Compound  Space group  Case  Functional  Remark  Result
Hf1 Mo2 Nb6(001) surface  C2/m  9.3 Å slab  HISS  -  theoretical Eg 0.00 eV
Mg1 Nb1 Pt2  P4/mmm  -  PBEsol  doubtful  average vF 6.055 10⁵ m/s